DFT results

* CaSiO3 (calcium metasilicate) (space group Cmcm, No. 63): GGA-PBEsol lowest optical phonon at the zone centre (negative if imaginary) 181.3 cm⁻¹, mean lattice thermal conductivity at 300 K 23.36 W/(m K), mean lattice thermal conductivity at 300 K with a single isotope of each element 23.74 W/(m K); vs experiment: CaSiO3 (wollastonite, P-1): thermal conductivity 4.03 W/(m K) (polycrystal, 298 K)